cubic TaCrSrBaO6 (space group No. 216)
functional: PBEsol+SOC
remark: not the ground state; doubtful: it includes the strain energy of another functional's geometry
formation energy referenced to the I4/m phases of Sr2CrTaO6 and Ba2CrTaO6: 6.381 meV/atom